Simulation summary

the reaction Ir(CH2CHCH2)3* → Ir(CH2CHCH2)2* + CH2CHCH2* on Ir(211) precovered with 7.7 O per nm², 1.82 nm² cell / rev-vdW-DF2 / d_TS(Ir-C), breaking bond 2.99 Å / imaginary frequency of the transition state (magnitude, rigid slab) 161 cm^-1 / Bader charge on the adsorbate in the transition state (net) 0.22 e / ZPE(TS) − ZPE(reactant state) -0.08 eV